Calculated properties

Q: What does optB88-vdW give for a (100) film of Fe10Si (about 10 Å thick, with Co for the outermost Fe)?
A: The DOS near EF (about ±0.2 eV) is 0.905 states/eV per atom, the spin polarization ratio near the Fermi energy is -17.17 % and the maximum spin magnetic moment on a single atom is 2.808 μ_B.

Task: estimate the r2SCAN result for LaAuO (P4/nmm).
Answer: lattice constant a 4.050 Å and cell parameter along the c axis 7.563 Å

Task: estimate the r2SCAN result for the (10-10) surface plane of L11-ordered AuCu (12.2 Å film).
Answer: mean nearest-neighbour (NN) spacing 2.606 Å, film thickness t from the outermost nuclear positions 11.37 Å and closest atom–atom distance 2.491 Å

Task: estimate the AM05 result for hexagonal HfB2.
Answer: DOS near EF (about ±0.4 eV) 0.095 states/eV per atom

Q: What does PBEsol+U give for a (101) slab of EuRu2As2 (about 8 Å thick)?
A: The DOS near EF (about ±0.2 eV) is 0.836 states/eV per atom, the spin polarization ratio near the Fermi energy is 2.84 % and the maximum spin magnetic moment on a single atom is 6.731 μ_B.

Task: estimate the HSE06 result for trigonal AgTlSnF6 (P312, trigonal).
Answer: calculated maximum gap around the Fermi energy 4.544 eV and calculated HOMO-LUMO gap 4.544 eV

Task: estimate the r²SCAN+D3(BJ) result for Cu2Sb2SeSTe2 (P2/m) (remark: doubtful: it includes the strain energy of another functional's geometry).
Answer: enthalpy of formation -0.11 eV atom⁻¹

Q: What does PBEsol give for MgZrRhGa (F-43m) (remark: doubtful: the k-mesh, or the interpolation on it, may be too coarse)?
A: The spectral reflectance at 589 nm is 49.59 % and the k (589 nm) is 2.768.